Computed values

Compound	Functional	Result
Pm-3m ScAl3(110) on Pm-3n W(110)	r2SCAN+rVV10	W_sep 4.16 J m⁻²; minimum distance across the interface d_min 2.59 Å; ΔΦ (ScAl3 relative to W) -0.641 eV
TiO2(100) [P42/mnm] with a LiNbO3(11-20) overlayer	r2SCAN+rVV10	W_sep 2.30 J m⁻²; minimum distance across the interface d_min 1.82 Å; interface dipole -0.343 eV